DFT results

DFT (LDA) gives MgZr2Mo (space group P4/mmm) a mean density of states in a window of roughly ±0.2 eV centred on E_F of 0.973 states/eV per atom and a mean magnitude of the group velocity on the Fermi surface of 3.190 10⁵ m/s.

r²SCAN+D3(BJ) gives xenon (space group Fmmm) an atomic volume of 67.9 Å³ per atom.

r²SCAN+D3(BJ) gives arsenic telluride (space group Pnma) an electron effective mass of 0.18 m_0. Measurements on As2Te3 (C2/m) find an electron mass of 0.36 m_e (300 K).

DFT-r2SCAN predicts that Hf2MoPt (space group P4/mmm) has a bulk modulus B of 183 GPa.

PET-OMat-S (machine-learned potential) gives Sc3YSb3Te (space group Immm) (Immm chemical order, 42% hetero-pairs) a ΔE_f of -1.05 eV/atom.

DFT-HSE06 predicts that TiAu4 (space group I4/m) (-1.5% uniaxial strain along [110]) has a mean density of states in a window of roughly ±0.2 eV centred on E_F of 0.387 states/eV per atom, an E_strain of 0.838 meV atom⁻¹ and an axial stress under uniaxial loading (tensile positive) of -0.987 GPa.

DFT-PBEsol gives VNbTa2O10 (space group Cm) a theoretical E_g of 1.20 eV.

PBEsol+SOC gives UAl2 (space group Fd-3m) (+2% uniaxial strain along [001]) a total magnetic moment per atom of 0.67 μB/atom.

DFT-r2SCAN gives Ag2PdPtFe6 (space group P4mm) a total magnetic moment per atom of 1.87 μB/atom.

DFT-PBEsol gives Co2RuW2Si4 (space group P3m1) a shear modulus (VRH average) of 89.10 GPa, a VRH-averaged elastic modulus E of 235.0 GPa, a single-crystal elastic constant C11 of 346.6 GPa, a single-crystal elastic constant C12 of 170.3 GPa and a single-crystal elastic constant C13 of 135.7 GPa.

DFT-r2SCAN gives BaPbTi2O6 (space group Amm2) (at 5 GPa) a theoretical E_g^dir of 2.596 eV.

DFT-r2SCAN predicts that wolframite-type indium vanadate (space group P2/c) (+2% (100) biaxial strain) has an a-axis lattice constant of 4.654 Å, a unit-cell edge length b of 5.748 Å, a c-axis lattice parameter of 5.052 Å, a mass per unit volume of 5.650 g/cm^3, a mean nearest-neighbour distance of 1.846 Å and a min. In–1NN distance of 2.095 Å. Experiment gives unstrained InVO4 (phase not stated) a density of 4.61 g/cm³ (crystalline phase).